1. gaseous MnCp(NH2)⁻, quintet, anion of: amido(cyclopentadienyl)manganese: ωB97X-D3(BJ) length of the shortest bond between central Mn and ligand C 2.451 Å, center-to-ligand d_max(Mn–C) 2.673 Å, R_Mn–N 1.940 Å, Cg–Mn–N angle (Cg = Cp ring centroid) 155 °
2. gaseous MnCp(CO)2(py), py: pyridine: PBE0-D3(BJ) shortest Mn-C bond length (center to ligand) 1.761 Å, longest Mn–C coordination distance at the Mn center 2.162 Å, r(Mn-N) between the central atom and the ligand 2.018 Å, IAO charge on the central Mn 0.61 e, q(Mn) of the central atom from Bader analysis 0.98 e